Crystal & Symmetry & Case & Theory & Result \\
\hline
Cr3Se3Br2Cl & P31m & transition: Curie & r2SCAN+rVV10 fit to orders & Weiss temperature θ from a fit to spin-configuration energies 462 K; spin-wave bandwidth from exchange constants fitted to magnetic orderings 119 meV \\
LaPt2Si & Amm2 & - & DFT-r2SCAN & ΔEf -1.17 eV/atom \\